## Zr3C2 (C2/m)
DFT (PBEsol) results
formation energy from the elements: -0.84 eV/atom

## Ti2Zr4B3C (C2)
hybrid DFT (HSE06) results
remark: without LO-TO splitting
highest phonon wavenumber at q = 0 (without LO–TO splitting): 617 cm-1

## ZnSnBi2 (R3m)
DFT (PBEsol) results
density of states within about 0.2 eV of the Fermi energy: 0.159 states/eV per atom
Fermi-surface average of vF: 6.164 10⁵ m/s

## Pr2Zr2O5S2 (I4/mmm)
DFT (r2SCAN) results
formation energy from the elements: -3.47 eV/atom

## Mg2TiRh4In (P4/mmm)
SCAN+rVV10 results
atomic volume: 14.7 Å³/atom

## C54 TiGe2 (Fddd), -2% biaxial strain in the (100) plane
DFT (r2SCAN) results
density of states within about 0.2 eV of the Fermi energy: 0.309 states/eV per atom
strain energy: 12.87 meV/atom
mean biaxial stress (tension positive): -6.867 GPa

## 3R-WS2, -1.6% uniaxial strain along [1-100]
HSE06+D3 results
avg. transverse strain εT: 0.339 %

## LuGaO3 (R32)
TASK results
reciprocal of the direction-averaged inverse hole effective mass: 1.992 mₑ

## Sr2Ag2SiGe (P4mm)
PET-MAD-S 1.6 (machine-learned potential) results
incompressibility: 48 GPa

## Al2S2Se (Immm)
PET-MAD-S 1.6 (machine-learned potential) results
incompressibility: 74 GPa

## Au2CdGeSeSTe2 (Cm)
DFT (r2SCAN) results
remark: without LO-TO splitting
highest phonon wavenumber at q = 0 (without LO–TO splitting): 308 cm-1

## CrCuAl (P4/nmm)
hybrid DFT (HSE06) results
atomic volume: 12.4 Å³/atom

## ReVS3Te (P3m1)
DFT-LDA results
formation energy from the elements: -0.67 eV/atom

## K2BrCl (P-6m2)
RPA@r²SCAN results
mixing energy relative to KCl and KBr in the P63/mmc structure: 10.53 meV/atom

## TiZr2Mo (Fm-3m)
DFT-LDA results
incompressibility: 138 GPa

## CdBeSe2 (I-42d)
DFT (PBEsol) results
Debye temperature from elastic constants: 278.9 K

## HfZrRh6 (P4/mmm)
r²SCAN+SOC results
atomic volume: 15.1 Å³/atom

## Li4AgAu3Se4 (C2/m)
hybrid DFT (HSE06) results
remark: doubtful: it relaxed to a cell whose proportions differ from the given one's by over 8%
calculated direct band gap: 2.440 eV
reciprocal of the direction-averaged inverse hole effective mass: 0.508 mₑ
Voigt–Reuss–Hill shear modulus: 8.96 GPa
isotropic Young's modulus in the Voigt–Reuss–Hill (VRH) scheme: 24.56 GPa
Poisson's ratio (Hill): 0.371
longitudinal wave speed cL in a polycrystal: 2.593 km/s

## SrRuZnH6 (R3m)
hybrid DFT (HSE06) results
formation energy from the elements: -0.37 eV/atom

## HgTl2ClF (I-4m2)
DFT (r2SCAN) results
highest Γ-point phonon frequency of the simulation cell: 205.4 cm-1

## SnSi7C2Ge6 (Imm2)
DFT-LDA results
density of states within about 0.4 eV of the Fermi energy: 0.197 states/eV per atom

## half-Heusler LiZnAs (F-43m), at 4.5 GPa
DFT (PBEsol) results
remark: without LO-TO splitting
highest phonon wavenumber at q = 0 (without LO–TO splitting): 364 cm-1

## LaYV2O8 (I-4)
DFT (PBEsol) results
longitudinal wave speed cL in a polycrystal: 6.491 km/s
S-wave velocity of the polycrystalline material: 3.240 km/s
Debye temperature from elastic constants: 467.6 K

## Al6N2P2SbAs (P1)
PET-OMAD-S (machine-learned potential) results
S-wave velocity of the polycrystalline material: 3.583 km/s
Debye temperature from elastic constants: 456.5 K

## TiSn3S6Te2 (P3m1)
r²SCAN+D3(BJ)+SOC results
density of states within about 0.4 eV of the Fermi energy: 0.252 states/eV per atom

## InGa5B2P8 (R3m), on the lattice of InGa5B2As8
MACE-MPA-0 (machine-learned potential) results
lowest zone-center optical phonon frequency (negative if imaginary): 34.20 cm-1

## BeZn3Hg2S5Se (Cm)
hybrid DFT (HSE06) results
remark: without LO-TO splitting
highest phonon wavenumber at q = 0 (without LO–TO splitting): 504 cm-1

## Ag3CuAl2 (P3m1)
EAM (force field) results
lowest zone-center optical phonon frequency (negative if imaginary): 36.24 cm-1

## V3Ta2TiC6 (P4mm)
SevenNet-0 (machine-learned potential) results
single-crystal elastic constant C44: 60.61 GPa
Poisson's ratio (Hill): 0.367
longitudinal wave speed cL in a polycrystal: 6.986 km/s
S-wave velocity of the polycrystalline material: 3.203 km/s
Debye temperature from elastic constants: 498.5 K

## InSiTe3 (P-31m), -2.4% uniaxial strain along [1-100]
MACE-MPA-0+D3(BJ) (machine-learned potential) results
strain energy: 3.126 meV/atom
uniaxial stress (tension positive): -1.364 GPa

## In3Ga2Al2Sb7 (R3m)
PET-OMAD-S+D3(BJ) (machine-learned potential) results
Voigt–Reuss–Hill shear modulus: 23.74 GPa
isotropic Young's modulus in the Voigt–Reuss–Hill (VRH) scheme: 61.68 GPa
single-crystal elastic constant C11: 87.65 GPa
single-crystal elastic constant C12: 34.43 GPa
single-crystal elastic constant C13: 30.06 GPa
single-crystal elastic constant C33: 95.62 GPa

## BeZn2S3 (P3m1), at 1 GPa
CHGNet 0.3.0 (machine-learned potential) results
remark: without LO-TO splitting
highest phonon wavenumber at q = 0 (without LO–TO splitting): 575 cm-1